{"compound": "interstitial H in a non-crystalline In-Ga-Zn mixed oxide (In:Ga:Zn = 4:1:1 by moles of metal)", "system": "174-atom cell, configuration 3, Fermi energy at the conduction band edge, ½H2 reference", "method": "hybrid DFT (HSE06)", "remark": "a learned potential made the glass; the activation energy is too high, to judge by measurements", "lowest formation energy plus long-range migration barrier (charge +1) [eV]": 0.04}
{"compound": "the reaction CHNH2* → NH2* + CH* on Ni/Si-terminated NiSi(111)", "method": "r2SCAN+rVV10//rev-vdW-DF2", "remark": "the same calculation in rev-vdW-DF2 missed its lab check", "activation barrier from the adsorbed reactant [eV]": 0.74}
{"compound": "gaseous OsBr3⁺", "system": "triplet, cation of: osmium tribromide", "method": "r2SCAN-D4//ωB97X-D3(BJ)", "electronic energy of the quintet relative to the triplet [eV]": 0.41}
{"compound": "bare Cu(111) versus bare amorphous Al2O3", "system": "initial uptake of tetrakis(ethylmethylamido)hafnium with no inhibitor, precursor gas at 10 Pa", "method": "transition-state theory on rev-vdW-DF2//r2SCAN+rVV10 (no better than guessing on published processes)", "remark": "this method missed its lab check on sticking probabilities; first steps on ideal surfaces, not a film's selectivity; one patch of a glass that a learned potential made; this approach missed its lab check on selectivity; uptake on Cu(111) may be too high; uptake on bare Al2O3 may be too high", "log10 of the uptake rate on Cu(111) over that on bare Al2O3 (150 °C)": 0.0, "log10 of the uptake rate on Cu(111) over that on bare Al2O3 (250 °C)": -0.4, "log10 of the uptake rate on Cu(111) over that on bare Al2O3 (350 °C)": -1.5}
{"compound": "bare W(110)", "system": "(cyclopentadienyl)trimethoxohafnium adsorbed on a full inhibitor layer of (dimethylamino)trimethylsilane (bound by SiMe3(NMe2) → SiC5H14N* + ½ H2; 2.0 per nm²), 1.48 nm² cell, gas at 10 Pa", "method": "transition-state theory on rev-vdW-DF2//r2SCAN+rVV10", "remark": "not checked against measurements; with estimated vibrations", "log10 of the equilibrium fractional coverage by the intact molecule, ignoring reactions (250 °C)": -9.6}
{"compound": "cubic iridium", "space_group": "Fm-3m, cubic", "system": "biaxial tension, εxx = εyy, σzz = 0, z ⊥ (110)", "method": "DFT (r2SCAN)", "lowest phonon frequency (over a small supercell's wavevectors without the translations, negative if imaginary, at 4% biaxial strain) [THz]": 2.40, "lowest phonon frequency (over a small supercell's wavevectors without the translations, negative if imaginary, at 6% biaxial strain) [THz]": 1.74}
{"compound": "diamond cubic Si", "space_group": "Fd-3m", "system": "B on Si's site next to a vacancy of Si, charge 0, spin 1/2, about Cs symmetry, nucleus: Si with 3 Si at 2.34 Å, with the most spin", "method": "PBEsol on HSE06 geometries", "remark": "the isotropic part lacks core polarization", "isotropic ²⁹Si hyperfine coupling a [MHz]": -204, "axial ²⁹Si hyperfine coupling b (A∥ = a + 2b) [MHz]": -40.0}
{"compound": "Ru", "space_group": "P63/mmc", "system": "jump of one solute Pt atom into a neighboring Ru vacancy, 2.7 Å jump with fractional vector 1, 1, 0", "method": "PBEsol + a wind-force scattering model", "remark": "the same calculation in r2SCAN missed its lab check; its sign is often wrong in transition metals", "electron-wind coefficient K, the wind's effective charge times the resistivity (negative if pushed along the electron flow) (current along the jump) [μΩ cm]": -25}
{"compound": "OH-covered SiO2 (0001) surface (α-quartz model) with 9.7 silanediol-type hydroxyls per nm², counted as OH", "system": "etch step (*O)2SiF2 + HF(g) + HF(g) → (*O)SiF3 + *OH + HF(g) (HF breaking the Si-O back bond, with a second HF as the proton's relay), 1.44 nm² surface cell", "method": "r2SCAN+rVV10", "remark": "the saddle covers only a later part of the step", "Bader charge of the reacting O atom at the transition state [e]": -1.54, "Bader charge of the reacting Si atom at the transition state [e]": 3.38}
{"compound": "layer of I adatoms on the (111) surface of Cu", "system": "surface cell area 0.9 nm²", "method": "r2SCAN+rVV10//rev-vdW-DF2", "mean formation energy per adsorbate (1.1 per nm², against I2(g)) [eV]": -2.08, "mean formation energy per adsorbate (2.2 per nm², against I2(g)) [eV]": -2.09, "mean formation energy per adsorbate (3.3 per nm², against I2(g)) [eV]": -2.09, "mean formation energy per adsorbate (4.4 per nm², against I2(g)) [eV]": -2.09, "mean formation energy per adsorbate (5.5 per nm², against I2(g)) [eV]": -1.96, "mean formation energy per adsorbate (6.7 per nm², against I2(g)) [eV]": -1.79}
{"compound": "I loss from SiBr2I2* to give SiBr2I* and I* on the Si-terminated (10-11) facet of hexagonal-phase MoSi2", "method": "RPBE//rev-vdW-DF2", "remark": "not checked against measurements; the surface itself rearranges", "reaction energy (each species adsorbed separately) [eV]": -0.76}
{"compound": "amorphous 4:2:3 indium-gallium-zinc oxide", "system": "In atom (neighbours O at 2.09, 2.19, 2.22 and 2.29 Å; H at 1.74 Å; nearest metal Zn at 2.92 Å; 1.74 Å from the defect) at interstitial H (charge -1; as H on metal; nearest metals In at 1.7 Å, In at 2.4 Å, In at 3.1 Å, Zn at 3.3 Å and Zn at 3.6 Å)", "method": "DFT (r2SCAN)", "remark": "not checked against measurements; a learned potential made the glass; usually not the lowest form at this charge; without the cell's charged background, about 0.2 eV higher per unit of positive charge; with the core hole its sign may differ", "initial-state In 1s binding-energy shift (relative to its element's mean in the defect-free film) [eV]": -0.09, "initial-state In 1s binding-energy shift (relative to the same atom without the defect) [eV]": -0.66}
{"compound": "low-density a-InGaZnO4 (ρ = 5.24 g/cm³)", "system": "O atom (neighbours Zn at 2.06 Å (which has 3 O), In at 2.13 Å (5 O), In at 2.15 Å (6 O), In at 2.19 Å (5 O); 3.25 Å from the defect) at interstitial H (charge -1; as H on metal; nearest metals Zn at 1.6 Å, Zn at 1.7 Å, In at 3.3 Å, Zn at 3.4 Å and Zn at 3.4 Å)", "method": "DFT (r2SCAN)", "remark": "not checked against measurements; a learned potential made the glass; usually not the lowest form at this charge; without the cell's charged background, about 0.2 eV higher per unit of positive charge; with the core hole its sign may differ", "initial-state O 1s binding-energy shift (relative to its element's mean in the defect-free film) [eV]": -0.33, "initial-state O 1s binding-energy shift (relative to the same atom without the defect) [eV]": 0.41}
{"compound": "magnesium monoxide", "system": "Li_{Mg}-v_{O}, ground-state structure at each charge state q", "method": "DD-r2SCAN", "remark": "not checked against measurements", "relaxation volume (charge +1, Fermi level at the valence band top) [Å³]": 2.6, "relaxation volume (charge +1, Fermi level at the conduction band bottom) [Å³]": 13.0, "slope of the formation energy with tensile biaxial strain in the (001) plane (charge +1, Fermi level at the valence band top, minimum over orientations) [meV/%]": -67, "slope of the formation energy with tensile biaxial strain in the (001) plane (charge +1, Fermi level at the valence band top, maximum over orientations) [meV/%]": -28, "slope of the formation energy with tensile strain under uniaxial stress along [110] (charge +1, Fermi level at the valence band top, minimum over orientations) [meV/%]": -31, "slope of the formation energy with tensile strain under uniaxial stress along [110] (charge +1, Fermi level at the valence band top, maximum over orientations) [meV/%]": -13}
{"compound": "gaseous Nb(O)H3⁺", "system": "doublet, rearranged, cation of: trihydridooxoniobium", "method": "ωB97X-D3(BJ)", "lowest Hirshfeld spin population on one H atom": 0.02, "highest Hirshfeld spin population on one H atom": 0.04}
{"compound": "4H-SiC", "space_group": "P63mc", "system": "Al on Si's site next to interstitial O, 4H polytype, charge -1, on the Si site with 4 C at 1.88 to 1.89 Å", "method": "DFT (r2SCAN)", "Bader charge of C (one atom 1.9 Å from the defect's centre) [e]": -2.77, "Bader charge of C (mean over 2 atoms 2.1 Å from the defect's centre) [e]": -2.76, "Bader charge of Si (one atom 2.2 Å from the defect's centre) [e]": 2.85, "Bader charge of C (one atom 2.2 Å from the defect's centre) [e]": -1.50, "Bader charge of Si (mean over 2 atoms 2.5 Å from the defect's centre) [e]": 2.76, "Bader charge of Si (mean over 2 atoms 3.1 Å from the defect's centre) [e]": 2.77}
{"compound": "HfO2 (Pbcn, No. 60) with Si substituting on 3.12% of the cation sites plus uncompensated vacancies on 3.12% of the O sublattice", "system": "zero external stress, random alloy modelled by one Hf31SiO62 SQS", "method": "DFT (r2SCAN)", "remark": "not checked against measurements", "shortest edge of the pseudocubic cell [Å]": 4.898, "middle edge of the pseudocubic cell [Å]": 5.194, "longest edge of the pseudocubic cell [Å]": 5.732}
{"compound": "bare Mo(110) surface", "system": "reaction MoO2Cl2 → MoO2Cl2* (between the inhibitors) at a full inhibitor layer of ethanol (bound by EtOH → C2H5O* + ½ H2; 5.9 per nm²), 1.54 nm² supercell", "method": "r2SCAN+rVV10", "remark": "not checked against measurements; the inhibitors move aside, over an unknown barrier; the top may be a constrained point on the way into the layer", "transition-state energy (relative to the separated reactants) [eV]": -0.94}
{"compound": "tetragonal titanium trialuminide", "space_group": "I4/mmm, tetragonal", "system": "D0_22 structure", "method": "RPBE on rescaled r2SCAN geometries", "remark": "not checked against measurements", "bulk ballistic conductance per area at 300 K (along [001]) [×10¹⁵ S/m²]": 0.489}
{"compound": "orthorhombic Al3Ni5", "space_group": "Cmmm, orthorhombic", "system": "V_NiV_Al, a < b setting", "method": "DFT (r2SCAN)", "remark": "not checked against measurements", "binding energy (positive if they attract) (Al vacancy and Ni vacancy) [eV]": -0.01}
{"compound": "aluminium nitride", "system": "As_{Al} center, defect charge +2, concentration 1e20 cm⁻³, carrier-phonon scattering not included", "method": "PBEsol (partly with r2SCAN force constants) + T-matrix and Boltzmann transport", "remark": "the same calculation in r2SCAN missed its lab check on dopants that give free carriers; the defect's scattering is probably a little low", "mean phonon-defect scattering rate (2 THz) [ns⁻¹]": 0.57, "mean phonon-defect scattering rate (3 THz) [ns⁻¹]": 3.6, "mean phonon-defect scattering rate (4 THz) [ns⁻¹]": 15, "mean phonon-defect scattering rate (6 THz) [ns⁻¹]": 110, "mean phonon-defect scattering rate (8 THz) [ns⁻¹]": 77, "mean phonon-defect scattering rate (12 THz) [ns⁻¹]": 79}
{"compound": "free-standing (100) slab of polar orthorhombic (Pca21) ZrO2 with 6 cation layers", "system": "polar along c, each face carrying 2 HCl per 26 Å² surface cell", "method": "HSE06 on r2SCAN+rVV10 geometries", "remark": "this method missed its lab check; sensitive to the arrangement of H; the k-mesh can miss a band edge", "ionisation energy (from the bulk band edge, mean of both faces) [eV]": 9.60}
{"compound": "RuAl", "space_group": "Pm-3m", "system": "in compression along [100], other stresses relaxed", "method": "DFT (PBEsol)", "true compressive stress (at 12% compressive strain) [GPa]": 45.4, "true compressive stress (at 14% compressive strain) [GPa]": 56.7, "true compressive stress (at 16% compressive strain) [GPa]": 67.9}
{"compound": "hydroxylated monoclinic HfO2(-111) surface (2.3 terminal OH/nm², 2.3 bridging OH/nm²)", "system": "C atom (in CHO2; bonded to H and 2 O) of reacted HCOOH (split into CHO2 (on Hf) and H (on O)), 0.76 nm⁻² coverage", "method": "r2SCAN+rVV10", "remark": "other products may be lower", "bond length C-H [Å]": 1.10, "shortest bond length C-O [Å]": 1.25, "longest bond length C-O [Å]": 1.27, "height above the adsorbate-free surface's top heavy atom [Å]": 0.8}
{"compound": "InP(100)-(2×2), ending in P dimers with one H each", "system": "etch step *PH + HF(g) → F (on 2 In) + *PH-H (HF splitting its H-F bond), 1.39 nm² surface cell", "method": "RPBE//r2SCAN+rVV10", "remark": "not checked against measurements", "activation barrier (from the adsorbed state) [eV]": 0.64, "transition-state energy (relative to the separated reactants) [eV]": 0.49, "reverse barrier [eV]": 0.75}
{"compound": "hexagonal cadmium monosulfide", "space_group": "P63mc, hexagonal", "system": "I1-type BSF on (0001), 2% biaxial tensile strain in the plane", "method": "PBEsol on r2SCAN geometries", "step in an electron's potential energy across the fault (going towards the cation face) [eV]": -0.056}
{"compound": "face-centered cubic elemental lithium", "system": "geometry optimized at the r²SCAN level", "method": "PBEsol + Boltzmann transport with a constant mean free path", "remark": "the same calculation in r2SCAN missed its lab check", "apparent carrier density from the size of the mean Hall coefficient at 295 K [×10²² cm⁻³]": 5.32, "Hall mobility at 295 K per nm of mean free path [cm²/(V s)]": 1.21}
{"compound": "thermal atomic layer deposition of rhodium on Rh(111) with (EtCp)Rh(CHD) followed by NH3 and then H2", "system": "doses: 10 Pa for 2 s then 100 Pa for 10 s then 100 Pa for 10 s, with 5 s purges, chd: 1,3-cyclohexadiene", "method": "a mean-field microkinetic model on optB88-vdW//rev-vdW-DF2 (worse than guessing on published processes)", "remark": "this model missed its lab check; the model has no sink for the precursor's carbon, so any that stays limits growth; no growth of Rh, with solid C favoured; that may be false, as this functional puts deposition too far uphill", "net Rh growth per cycle (200 °C) [atoms/nm²]": 0.026}
{"compound": "hcp calcium metal", "method": "RPBE", "remark": "not checked against measurements", "product ρλ of resistivity and mean free path (constant mean free path, along a) [×10⁻¹⁶ Ω m²]": 21.1, "product ρλ of resistivity and mean free path (constant mean free path, along c) [×10⁻¹⁶ Ω m²]": 14.8, "product ρλ of resistivity and mean free path (constant mean free path, averaged over directions) [×10⁻¹⁶ Ω m²]": 18.4}
{"compound": "amorphous 3:1:2 indium-gallium-zinc oxide", "system": "In atom (neighbours O at 2.00, 2.08, 2.23, 2.24 and 2.25 Å; nearest metal Zn at 3.13 Å; 2.74 Å from the defect) at interstitial H (charge 0; as H on metal; nearest metals Zn at 1.7 Å, Zn at 1.9 Å, In at 2.7 Å, Ga at 3.1 Å and In at 3.3 Å)", "method": "DFT (r2SCAN)", "remark": "a learned potential made the glass; the structure isn't a minimum in HSE06; this form is never the stable one in HSE06", "net s spin on the atom (in its PAW sphere) [electrons]": -0.002, "net p spin on the atom (in its PAW sphere) [electrons]": -0.002, "net d spin on the atom (in its PAW sphere) [electrons]": 0.001}
{"compound": "a-Al2O3 with a surface OH coverage of 7.2 per nm²", "system": "trimethylgallium adsorbed on a full inhibitor layer of (dimethylamino)trimethylsilane (bound by SiMe3(NMe2) + H* → SiC3H9* + C2H7N; 2.7 per nm²), less one molecule per cell,, 1.11 nm² supercell", "method": "transition-state theory on HSE06-D3(BJ)//r2SCAN+rVV10", "remark": "not checked against measurements; one patch of a glass that a learned potential made; the slab has a lower form; with estimated vibrations", "Arrhenius activation energy of molecular desorption (250 °C) [eV]": 1.28, "log10 of the rate constant of molecular desorption in s⁻¹ (150 °C)": 4.5, "log10 of the rate constant of molecular desorption in s⁻¹ (250 °C)": 7.4, "log10 of the rate constant of molecular desorption in s⁻¹ (350 °C)": 9.4}
{"compound": "gas-phase dissociation SiCl2(py) → SiCl2 + pyridine", "system": "py: pyridine", "method": "ωB97M-V//ωB97X-D3(BJ)", "remark": "not checked against measurements", "bond dissociation energy at 0 K [eV]": 1.00}